DFT results

[r²SCAN] TaNb3C4 (Pm-3m), neutral C vacancy (next to 6 Nb), 32-atom cell: electronic DOS in a window of about ±0.4 eV centered on the Fermi energy = 0.356 states/eV per atom
[r²SCAN] ZrAgCu (P-6m2), Nb substituting for Zr, 1 in 12: electronic DOS in a window of about ±0.4 eV centered on the Fermi energy = 0.584 states/eV per atom